Computed values

LaLu3N2Se2F2 (Cm), -0.5% biaxial strain in the (010) plane by DFT-HSE06 → calculated bandgap 2.54 eV
AlAs2In2N (I-4m2, no. 119), +1% equibiaxial strain in (001) by DFT-PBEsol → calculated bandgap 0.00 eV
CsF6I (R-3, no. 148) by DD-RSH-CAM → calculated bandgap 7.85 eV
GeO4Ti (P2/c, no. 13) by DFT-HSE06 → calculated bandgap 3.95 eV
LaTaAs2 (R-3m) by DFT-PBEsol → calculated bandgap 0.00 eV
cubic BN by DFT-HSE06 → calculated bandgap 5.95 eV; vs observed: band gap 6.4 eV (zincblende, 300 K, indirect)
Ge4Hf3Sb4Zr (I4mm, no. 107), at 3 GPa by DFT-HSE06 → calculated bandgap 0.00 eV
PbHg2ZnTe2S2 (Pmm2) by DFT-HSE06 → calculated bandgap 0.65 eV
O2Ti (Pa-3, no. 205), lattice fixed to that of GeO2 by DFT-PBEsol → calculated bandgap 1.51 eV; vs observed: O2Ti (TiO2(B)): band gap 3.0 eV (n-type)
K2PtTe2 (Immm, no. 71) by DFT-PBEsol → calculated bandgap 0.68 eV
AsInRu (P-62m, no. 189) by DFT-HSE06 → calculated bandgap 0.00 eV
As3Ga2In2Sb (P3m1, no. 156) by HISS+SOC (remark: doubtful) → calculated bandgap 0.26 eV